{"compound": "wurtzite silicon carbide", "system": "initial structure: wurtzite", "method": "r²SCAN", "remark": "doubtful: it includes the strain energy of another functional's geometry", "ΔE (vs. P63mc phase) [meV atom⁻¹]": 3.97}